DFT results

r²SCAN+rVV10 run on aminated (001)-oriented monoclinic HfO2 with surface densities of 3.8 nm⁻² for bridging NH2 and 3.8 nm⁻² for bridging OH, C atom (in C4F5; bonded to 2 C, and to O of the surface) of reacted hexafluorobutadiene (split into C4F5 (on O) and F (on Hf)), areal coverage of 0.95 per square nanometer (remark: the surface is metastable, as it has a lower form; other products may be lower) finished: shortest bond length C-C = 1.34 Å, longest bond length C-C = 1.46 Å, bond length C-O (to the surface) = 1.34 Å, height above the adsorbate-free surface's top heavy atom = 1.9 Å
r²SCAN+rVV10 run on p(2×2) asymmetric-dimer reconstruction of clean Si(100), C atom (bonded to 2 C and O) of intact adsorbed phenol, areal coverage of 0.85 per square nanometer finished: shortest bond length C-C = 1.34 Å, longest bond length C-C = 1.49 Å, bond length C-O = 1.36 Å, height above the adsorbate-free surface's top heavy atom = 2.0 Å